- ordered CdZnSi0.5Ge0.5S4 (C2/m): RPBE+D3 mixing energy relative to CdZnGeS4 and CdZnSiS4 in the Imma structure 0.497 meV per atom
- SrPbHf2O6 (I-42m), (100) surface, 8.6 Å film: WC calculated minimum vertical band gap 2.903 eV
- hafnium diselenide, free-standing 2D crystal, biaxial strain ε_∥ = -0.8%: DFT-PBEsol ionization potential (IP) 5.36 eV
- TiBrCl (P4/nmm), (100) face, film 4.6 angstroms in thickness: DFT-PBEsol highest spin magnetic moment among all atomic sites 2.122 μ_B
- MgGeSn2O6 (R3): DFT-PBE unit-cell edge length a 5.452 Å, lattice constant c 14.79 Å, volumetric mass density 5.628 g/cm³, average nearest-neighbor distance 2.095 Å, average distance between Sn and its 6 nearest neighbours 2.116 Å
- ordered Sn0.5Ge0.5O2 (Pnc2): DFT-HSE06 calculated widest DOS gap near the Fermi level E_F 3.198 eV, calculated E_gap (HOMO-LUMO) 3.198 eV
- Y4Sb2S3 (P-6m2): optB88-vdW (remark: doubtful: differences from other cells or methods may come from unequal k-meshes, smearings or other settings) modulus of rigidity (Hill average) 31.62 GPa, E_Hill 81.37 GPa, C11 101.0 GPa, C12 52.11 GPa, C13 37.39 GPa, C33 116.5 GPa
- SnHfSi2O8 (I-4m2): MACE-MPA-0+D3(BJ) (machine-learned potential) mean atomic volume 10.8 Å³ per atom
- 1T-platinum diselenide, free-standing 2D crystal, 1 layer thick: PBE+D3(BJ) conduction band minimum below the vacuum level 4.32 eV
- FeAlF5 (Immm), (100) surface, 3.6 Å film: DFT-PBE ionization potential (IP) 5.34 eV
- MgY2Te4 (P-6m2), neutral Y-on-Mg antisite, 28-atom cell: DFT-PBEsol highest spin magnetic moment among all atomic sites 0.136 μ_B
- B1 zirconium carbide: PET-OMAD-S (machine-learned potential) modulus of rigidity (Hill average) 141.1 GPa, E_Hill 351.3 GPa, C11 493.0 GPa, C12 97.92 GPa, C44 112.3 GPa; vs measured: shear modulus 170 GPa (single crystal), Young's modulus 410 GPa (cubic), C11 470 GPa (rock salt (B1)), C12 98.7 GPa (rock salt, single crystal), C44 160 GPa (rock salt (B1))
- InAlGaScO6 (R3), neutral Al antisite on the In site, 40-atom supercell, referenced to the pure elements: DFT (LDA) ΔE_f -3.39 eV
- HgAc4LiGe2 (R-3m): WC DOS within ~0.4 eV of E_F 0.894 states/eV per atom
- MoTa2CN2 (Amm2): DFT-r2SCAN calculated electronic band gap 0.00 eV
- ordered Sn0.5Si0.5O2 (Cmmm): DFT (LDA) unit-cell edge length a 6.218 Å, unit cell dimension b 6.372 Å, lattice constant c 2.931 Å, volumetric mass density 6.027 g/cm³, average nearest-neighbor distance 1.822 Å, separation of the closest pair of atoms 1.743 Å